Calculated properties

r²SCAN run on (107)-oriented ZnHf₂ surface in I4/mmm, #139 finished: surface energy γ = 1.96 J m⁻²
r²SCAN run on (105)-oriented Co₄La₃Si₄ surface in Immm, #71 finished: surface energy γ = 1.29 J m⁻²
r2SCAN+rVV10 run on Tl3GdBr6 in C2, (021) surface finished: surface energy γ = 0.19 J m⁻²
r2SCAN+rVV10 run on AgCuGa2O4 in P-6m2, (10-10) surface finished: surface energy γ = 1.10 J m⁻²
r2SCAN+rVV10 run on K3SeI in Pnma, (101) surface finished: surface energy γ = 0.24 J m⁻²
r²SCAN run on Pd5Te6 in C2/m, (131) surface finished: surface energy γ = 0.34 J m⁻²
r²SCAN run on (111)-oriented GaPtNi₂ surface in P4/mmm, #123 finished: surface energy γ = 1.65 J m⁻²
r²SCAN run on (112̄0)-oriented HfPt₇Ba₈Te₈O₄₈ surface in P312, #149 finished: surface energy γ = 1.78 J m⁻²
r²SCAN run on (113)-oriented PdNb₂Ta surface in Cmmm, #65 finished: surface energy γ = 2.34 J m⁻²
r2SCAN+rVV10 run on (001)-oriented orthorhombic perovskite InBiO₃ surface in Pna2₁, #33 (remark: may be polar) finished: surface energy γ = 1.05 J m⁻²
r2SCAN+rVV10 run on (001)-oriented perovskite VYO₃ surface in Pnma, #62 finished: surface energy γ = 1.87 J m⁻²
r2SCAN+rVV10 run on NaSbTe2 in R-3m, (10-14) surface finished: surface energy γ = 0.32 J m⁻²